1. reaction AlH2(EtCp)* → AlH(EtCp)* + H* on Al-terminated RuAl(100): r²SCAN+rVV10//rev-vdW-DF2 (remark: this method puts whole depositions too far uphill) energy change of the surface reaction, each species adsorbed on its own 0.92 eV
2. beta-silicon nitride, native N interstitial (Nᵢ), C1-symmetric defect with net charge -1: HSE06 at r²SCAN's lattice (remark: the structure may be metastable in r2SCAN; the defect has a further local mode, which wasn't calculated) length of the defect's N-N bond 1.509 angstrom
3. the aqueous cleavage of the In-As bond of In(OH)2(H2O)-AsH2 (a cluster model of InAs) by water (helped by NH3), 3 further explicit waters, etchant at 1 mol/L, a path on which the metal first binds the new group: r²SCAN-D4/SMD//B3LYP-D4 (remark: this method missed its lab check; in ωB97M-V/SMD it lies below a neighboring minimum, so is no barrier from that side; includes the metal's uptake of water; the metal may hold too few waters) free energy of the In–As bond-breaking transition state TS4 relative to the isolated reactants at 25 °C 33.4 kJ/mol
4. gas-phase ligand-exchange reaction SiCl(CH₃)₃ + Zn(C₂H₅)₂ → SiCl(CH₂CH₃)(CH₃)₂ + Zn(C₂H₅)(CH₃): ωB97M-V//ωB97X-D3(BJ) (remark: not checked against measurements) heat of reaction ΔH at 298 K -11.3 kJ/mol, reaction Gibbs free energy (T = 100 °C, p = 1 bar) -17.0 kJ/mol, reaction Gibbs free energy (T = 200 °C, p = 1 bar) -18.3 kJ/mol, reaction Gibbs free energy (T = 300 °C, p = 1 bar) -19.6 kJ/mol, reaction Gibbs free energy (T = 400 °C, p = 1 bar) -20.9 kJ/mol